DFT results

* W(CH2)* dissociation to W* + CH2* over the Si-terminated tetragonal WSi2(112) slab: rev-vdW-DF2 (remark: this method puts whole depositions too far uphill; the surface itself rearranges) reaction energy with each species adsorbed separately 0.44 eV
* elementary step CH3CCH* + * → CH2CCH* + H* on θ-CuAl2(001) with Al termination: RPBE//rev-vdW-DF2 (remark: not checked against measurements) reaction energy with each species adsorbed separately 0.32 eV
* Cu(111) (clean surface), reaction C4H10O3P* → C4H10O2P* + O* at a full inhibitor layer of butylphosphonic acid (bound by BuPO3H2 → PC4H10O3* + ½ H2; 5.4 per nm²), cell footprint 1.48 nm²: rev-vdW-DF2//r2SCAN+rVV10 (remark: r2SCAN+rVV10 missed its lab check on layers' densities and losses; other bonds change too; the products may lie far above their lowest places) reaction energy before product desorption 2.04 eV
* the reaction cyclo[CCHCHCHCHCH]* → cyclo[CCCHCHCHCH]* + H* on Ir(211): r2SCAN+rVV10//rev-vdW-DF2 (remark: not checked against measurements) reaction energy with each species adsorbed separately 0.06 eV
* β-Si3N4(0001) surface with 6.0 NH2 and 6.0 NH groups per nm², etch step (*N)2SiF2 + CH2F2(g) → (*N)SiF3 + *N(CH2F) (CH2F2 breaking the Si-N back bond; once the site has reacted with 1 HF; the site also has a dative bond to *NH2), simulation cell with a 1.50 nm² cross-section parallel to the surface: RPBE//r2SCAN+rVV10 (remark: not checked against measurements; other bonds change too) ΔE (separated reactants → product, best site) 1.04 eV
* W(110) (clean surface), reaction [C4H7O]* + Mo(PhEt)2 → [C4H7O]Mo(PhEt)* + PhEt (Mo(PhEt)2 = bis(ethylbenzene)molybdenum) at a full inhibitor layer of butanal (bound by butanal → C4H7O* + ½ H2; 4.0 per nm²), less one molecule per cell,, cell footprint 1.48 nm²: optB88-vdW//r2SCAN+rVV10 (remark: not checked against measurements) reaction energy from the separated reactants to the separated products -1.03 eV
* methyl-functionalized amorphous SiO2 (model of SiOCH) with 2.8 Si-CH3/nm² and 1.4 OH/nm², reaction MoF6 → MoF5* + F* (opening one of the surface's Si-O bonds), cell footprint 1.45 nm²: r2SCAN+rVV10 (remark: not checked against measurements; one patch of a glass that a learned potential made; the slab may have a lower form) reaction energy with the products still adsorbed, referenced to the separated reactants -0.81 eV
* otherwise H-covered diamond(001)-2×1, reaction CH3* → CH2* + H* (decomposition of an adsorbed fragment; the group's H moves to a surface C atom that is bonded to its site) at the two atoms of one dimer (C-CH3 and bare C), cell cross-section 1.01 nm² parallel to the surface: ωB97M-V//r2SCAN+rVV10 (remark: not checked against measurements) E_rxn -0.28 eV
* Si(100)-(2×1):H with one H per dimer atom, reaction Ru(PhEt)(Et-chd) → Ru(PhEt)* + Et-chd (Ru(PhEt)(Et-chd) = (1-ethyl-1,4-cyclohexadiene)(ethylbenzene)ruthenium), cell footprint 1.18 nm²: r2SCAN+rVV10 (remark: not checked against measurements; other bonds change too) reaction energy from the separated reactants to the separated products -0.63 eV
* conversion of adsorbed CH2C(CH)N and adsorbed oxygen into adsorbed CHC(CH)N and adsorbed OH on Mo(111): RPBE//rev-vdW-DF2 (remark: not checked against measurements) reaction energy with each species adsorbed separately 0.22 eV
* CH3C(C)CCH* dissociation into CH3CC* and CHC* on Ru(0001): rev-vdW-DF2 (remark: not checked against measurements) reaction energy with each species adsorbed separately 0.06 eV
* bond cleavage in MoOCl* yielding MoCl* and O* on the Mo/N-terminated (001) facet of β-phase Mo2N: r2SCAN+rVV10//rev-vdW-DF2 (remark: this method puts whole depositions too far uphill) reaction energy with each species adsorbed separately 1.38 eV
* a-TiO2 slab with 4.1 surface OH per nm², reaction O-H* + Ru(acac)3 → O-Ru(acac)2* + Hacac (Ru(acac)3 = tris(acetylacetonato)ruthenium), cell footprint 1.46 nm²: optB88-vdW//r2SCAN+rVV10 (remark: not checked against measurements; one patch of a glass that a learned potential made) reaction energy with the products still adsorbed, referenced to the separated reactants -1.45 eV, reaction energy from the separated reactants to the separated products 0.39 eV, overall energy change from isolated reactants to isolated products (with annealing of the surface) -0.56 eV, desorption energy E_des of the gas-phase product 1.84 eV
* a-HfO2 slab with 6.7 surface OH per nm², reaction O-H* + HfCp2Cl2 → O-Hf(C5H5)Cl2* + CpH (HfCp2Cl2 = dichlorobis(cyclopentadienyl)hafnium) at a full inhibitor layer of (dimethylamino)trimethylsilane (bound by SiMe3(NMe2) + H* → SiC3H9* + C2H7N; 2.5 per nm²), less one molecule per cell,, cell footprint 1.19 nm²: ωB97M-V//r2SCAN+rVV10 (remark: not checked against measurements; one patch of a glass that a learned potential made; other bonds change too) reaction energy with the products still adsorbed, referenced to the separated reactants -0.16 eV, reaction energy from the separated reactants to the separated products -0.46 eV
* Ge(100)-(2×1), with one H on each dimer atom, reaction SiH4 → SiH3* + H*, 1.28 nm² cell: HSE06-D3(BJ)//r2SCAN+rVV10 with a ωB97M-V cluster correction (remark: not checked against measurements) reaction energy with the products still adsorbed, referenced to the separated reactants -0.20 eV
* otherwise pristine Si(001)-2×1 surface except for one Sn atom located just underneath the site, reaction H* + H* → H2(g) (recombinative desorption) at neighbouring atoms of two dimers in one row (Si-H and Si-H), cell cross-section 2.36 nm² parallel to the surface: r2SCAN+rVV10 (remark: not checked against measurements) ΔE_rxn (separated products) 1.84 eV, reaction energy with products still adsorbed 1.78 eV, desorption energy E_des (gaseous product) 0.07 eV
* reaction NH2* → NH* + H* on Si-terminated ZrSi2(021) (axes c < a < b): RPBE//rev-vdW-DF2 (remark: not checked against measurements) reaction energy with each species adsorbed separately 0.07 eV
* scission of chemisorbed CH3C(O)CCCH2 into adsorbed CH3CCCCH2 and adsorbed O on CsCl-type RuSi(110) with Ru/Si termination: r2SCAN+rVV10//rev-vdW-DF2 (remark: not checked against measurements) reaction energy with each species adsorbed separately 0.35 eV
* GaN(0001) with H background coverage around the reaction site, reaction CH3* + H* → CH4(g) (recombinative desorption) at two neighbouring top atoms (In-CH3 and Ga-H), 3/4 ML H, 1.05 nm² supercell: ωB97M-V//r2SCAN+rVV10 (remark: not checked against measurements) ΔE_rxn (separated products) 1.41 eV, reaction energy with products still adsorbed 1.04 eV, desorption energy E_des (gaseous product) 0.37 eV
* the reaction RhCl(PF3)2* + AlH3* → Rh(PF3)2* + AlH3Cl* on Rh(111): r2SCAN+rVV10//rev-vdW-DF2 (remark: this method puts whole depositions too far uphill; the slab's lower magnetic state isn't used) reaction energy with each species adsorbed separately -0.61 eV
* monolayer MoS2, with one top S in 16 missing, etch step NF3(g) → F (on 2 Mo) + NF2 (near the surface, with no covalent bond to it) (NF3 breaking its N-F bond), 1.40 nm² cell: HSE06-D3(BJ)//r2SCAN+rVV10 (remark: not checked against measurements; the path was followed in a higher electronic state) energy of the product state with respect to the non-interacting reactants -1.97 eV
* surface reaction Al(N(CH3)2)(C2H5)(ads) → Al(C2H5)(ads) + N(CH3)2(ads) on the Al termination of Al3Ti(110): RPBE//rev-vdW-DF2 (remark: this method puts whole depositions too far uphill) reaction energy with each species adsorbed separately 0.11 eV
* release of N,N'-dimethylacetamidinate from adsorbed Al(Me-amd)(C2H5)2 as Me-amd*, leaving Al(C2H5)2*, on Al/Rh-terminated RhAl(110), Me-amd: N,N'-dimethylacetamidinate: RPBE//rev-vdW-DF2 (remark: this method puts whole depositions too far uphill) reaction energy with each species adsorbed separately -0.25 eV
* conversion of the ring species cyclo[CH(SiH)CHCHCHCH]* to cyclo[CH(Si)CHCHCHCH]* with release of H* onto Ni/Si-terminated NiSi(111): r2SCAN+rVV10//rev-vdW-DF2 (remark: not checked against measurements) reaction energy with each species adsorbed separately -0.78 eV